Formula, Symmetry, Method, Result
orthorhombic Ir5Mo, Cmmm, r2SCAN meta-GGA, occupation n_4d per Mo atom 5.1; band center ε_4d − E_F of occupied Mo states -3.85 eV; occupation n_5d per Ir atom 7.8; band center ε_5d − E_F of occupied Ir states -3.82 eV
cubic Al20V2Lu, Fd-3m, r2SCAN meta-GGA, occupation n_5d per Lu atom 2.5; band center ε_5d − E_F of occupied Lu states -3.21 eV; occupation n_4f per Lu atom 14; band center ε_4f − E_F of occupied Lu states -5.50 eV; occupation n_3d per V atom 4.4; band center ε_3d − E_F of occupied V states -2.14 eV